Computed values

With r²SCAN, we obtain for VCu4Au5 [P4/mmm] an atomic volume of 14.8 Å³/atom. With r²SCAN, we obtain for LiRh3Cd4 [I4/mmm] an average partial charge on lithium by Bader partitioning of 0.86 e, an average partial charge on rhodium by Bader partitioning of -0.53 e and an average partial charge on cadmium by Bader partitioning of 0.19 e.